Calculated properties

Within HSE06-D3(BJ)//r2SCAN+rVV10, the reaction O-H* + Ru(tmm)(CO)3 → O-Ru(CO)3(tmm·H)* (Ru(tmm)(CO)3 = tricarbonyl(trimethylenemethane)ruthenium) at a full inhibitor layer of butyltrihydroxysilane (bound by Si(nBu)(OH)3 → SiC4H11O3* + H*; 2.8 per nm²) on methylated amorphous SiO2 with 2.8 Si-CH3/nm² and 1.4 OH/nm² (model of SiOCH) (in-plane cell area 1.45 nm²) (remark: not checked against measurements; from a constrained structure, not a true saddle; one patch of a glass that a learned potential made; the slab may have a lower form; the true top may be higher) is found to have a transition-state energy relative to the separated reactants of 1.77 eV, a ΔE‡ (from the adsorbed state) of 2.36 eV and a transition-state destabilization by the inhibitor (positive if raised), inhibited minus uninhibited surface at their respective best sites of 1.33 eV.
The reaction [C2H3O2]* + MoCl5 → Cl* + [C2H3O2]MoCl4* at a full inhibitor layer of acetic acid (bound by AcOH → C2H3O2* + ½ H2; 7.6 per nm²) on clean Ru(0001) (in-plane cell area 1.57 nm²) was studied in r2SCAN+rVV10 (remark: not checked against measurements), where its transition-state energy relative to the separated reactants equals 0.67 eV and its energy of the adsorbed products relative to the separated reactants equals -0.23 eV.
The reaction [C2H3O2]* + MoCl5 → Cl* + [C2H3O2]MoCl4 at a full inhibitor layer of acetic acid (bound by AcOH + NH2* → C2H3O2* + NH3; 4.3 per nm²), less one molecule per cell, on amorphous Si3N4 with 4.3 NH2 and 4.3 NH per nm² (1.16 nm² cell) was studied in rev-vdW-DF2//r2SCAN+rVV10 (remark: not checked against measurements; its edge-sharing tetrahedra may be unusually reactive; one patch of a glass that a learned potential made; the slab has a lower form), where its transition-state energy relative to the separated reactants equals 0.96 eV, its ΔE‡ (from the adsorbed state) equals 2.10 eV and its overall reaction energy, separated reactants to separated products equals -0.12 eV.